| Compound | Space group | Case | Functional | Remark | Result | measured |
|---|---|---|---|---|---|---|
| SnZr3O8 | Amm2 | - | rev-vdW-DF2 | - | cell volume per atom 11.6 Å³ per atom | - |
| MgGeO2 | Pm, monoclinic | - | LDA | - | conduction-band effective mass 0.38 m0 | - |
| FePtPdNi | Pmmm, orthorhombic | (100)-plane biaxial strain: +1.2% | PBEsol | - | distance from Pd to its farthest first-shell neighbor 2.718 angstrom; lattice strain perpendicular to the (100) planes -1.530 % | - |
| ordered CdSe0.4Te0.6 | I-4m2, tetragonal | - | HSE06 | - | calculated VBM–CBM gap 1.25 eV | CdSe0.4Te0.6 (alloy): band gap = 1.32 eV (minimum of gap versus composition) |
| Bi2Se | P-3m1, trigonal | (10-10)-plane biaxial strain: +3% | r²SCAN | - | ⟨σ_∥⟩ (tension positive) 1.333 GPa | - |
| NaTaOH3 | P-1, triclinic | - | WC | - | cell volume per atom 11.0 Å³ per atom | - |
| HfCo4Al8 | I4/mmm, tetragonal | - | MS2 | doubtful: it includes the strain energy of another functional's geometry | E_f -0.48 eV/atom | - |
| ordered ZnSe0.5Te0.5 | Cm, monoclinic | - | HSE06@PBE | - | calculated VBM–CBM gap 1.36 eV | ZnSe0.5Te0.5 (alloy, F-43m): band gap = 2.12 eV |
| Ga4N2PAs | I-42m, tetragonal | (110)-plane biaxial strain: +2% | PET-MAD-S 1.6 (machine-learned potential) | - | cell volume per atom 16.4 Å³ per atom | - |
| YBaCuRuO5 | P4mm, tetragonal | - | PBEsol | doubtful | highest spin moment of any atom 0.271 μ_B | - |
| ordered Sn0.25Si0.75O2 | P3m1, trigonal | - | r2SCAN+rVV10 | - | hole conductivity effective mass (directional harmonic mean) 2.155 m0 | - |
| Na2In2S3 | C2/m, monoclinic | (010)-plane biaxial strain: -0.8% | PET-MAD-S 1.6 (machine-learned potential) | - | ΔE vs. the undeformed cell 0.765 meV atom⁻¹; ⟨σ_∥⟩ (tension positive) -0.605 GPa | - |
| HgCr2S4 | Fd-3m | - | LDA | - | mean density of states in a window of roughly ±0.4 eV centred on E_F 0.246 states/eV per atom; spin polarization near E_F 81.00 %; highest spin moment of any atom 2.926 μ_B | ordered moment = 2.71 μB (for Cr, 4.2 K) |
| Pd3Cu3Si2 | Pmmm | - | PBEsol | - | E_f -0.32 eV/atom | - |
| Si3GeN4SeO | P1, triclinic | P1 ordered phase, 46% dissimilar pairs | HSE06 | - | calculated VBM–CBM gap 4.92 eV | - |
| Mg2GaAl3O8 | Cm, monoclinic | under uniaxial strain of +1.5% in the [010] direction, other dimensions fixed | PBEsol+D3 | - | conduction-band effective mass 0.33 m0 | - |
| In3PAs2 | P3m1, trigonal | - | PBE | - | unit cell dimension a 4.323 angstrom; unit-cell edge length c 10.59 angstrom; theoretical density 5.087 g cm⁻³; avg. NN distance r_NN 2.630 angstrom | - |
| Mg3Y2As4 | P-43m | -0.75% biaxial strain in the (001) plane | PBE | - | softest optical mode frequency at q = 0 (negative if unstable) 68.90 cm-1; mean electronic dielectric constant ε_∞ 8.171; mean long-wavelength refractive index 2.858 | - |
| Nb2CN | Imm2, orthorhombic | (010)-plane biaxial strain: +3% | LDA | - | mean density of states in a window of roughly ±0.2 eV centred on E_F 0.553 states/eV per atom; avg. Fermi velocity v_F 3.251 10⁵ m/s | - |
| ordered Si0.5Ge0.5 | Pmma, orthorhombic | (100)-plane biaxial strain: -2.4% | PW91 | - | cell volume per atom 21.3 Å³ per atom | - |
| Mg2Mn3AlSe8 | R-3m, rhombohedral | under biaxial strain of +2% in the (11-20) plane, other dimensions fixed | PBEsol | - | calculated VBM–CBM gap 0.00 eV | - |
| Ga2B3N4As | Imm2, orthorhombic | - | MACE-MPA-0 (machine-learned potential) | doubtful: it relaxed to a cell whose proportions differ from the given one's by over 8% | isotropic shear modulus μ (Hill approximation) 108.7 GPa; VRH Young's modulus 276.5 GPa; Poisson's ratio from the Hill-averaged bulk and shear moduli 0.273; empirically predicted hardness H_V 16.41 GPa; v_L (polycrystal) 8.095 km/s; polycrystalline shear wave velocity 4.527 km/s | - |
| ScHf2TaO8 | I-4, tetragonal | - | PBEsol | - | conduction-band effective mass 1.70 m0 | - |
| Mn2Fe3Pd7 | Fmmm, orthorhombic | in the Mn2Fe3Ni7 lattice | PBEsol | - | avg. NN distance r_NN 2.461 angstrom; mean distance d_avg of the 12 nearest atoms from the Pd site 2.488 angstrom | - |
| LuVMn6O12 | C2/m, monoclinic | - | PBE+U | - | E_f -2.24 eV/atom | - |
| MgZn2Te3 | Cm, monoclinic | under uniaxial strain of +3% in the [100] direction | PBEsol | - | cell volume per atom 30.0 Å³ per atom | - |
| C15 TaV2 | Fd-3m | +1% uniaxial strain along [001] | r2SCAN+D3(BJ)+SOC | - | mean density of states in a window of roughly ±0.2 eV centred on E_F 1.286 states/eV per atom; ΔE vs. the undeformed cell 0.705 meV atom⁻¹; uniaxial normal stress (compression negative) 1.571 GPa | - |
| w-BN | - | under uniaxial strain of -1.5% in the [0001] direction | LDA | - | conduction-band effective mass 0.40 m0 | - |
| MnFePd3Pt3 | P2/m, monoclinic | - | MACE-MPA-0 (machine-learned potential) | - | E_f -0.24 eV/atom | - |
| cubic perovskite CaHfO3 | - | - | PBE | - | theoretical density 6.417 g cm⁻³; avg. NN distance r_NN 2.220 angstrom; unit cell dimension a 4.101 angstrom; mean distance d_avg of the 12 nearest atoms from the Ca site 2.900 angstrom | - |
| Al2AsSb | P-4m2 | - | PBEsol+D3(BJ)+SOC | - | calculated min. direct gap 0.452 eV | - |
| HfRh3 | Pm-3m, cubic | (001)-plane biaxial strain: -3.6% | PBEsol | without LO-TO splitting | highest optical phonon frequency at Γ 235 cm-1 | - |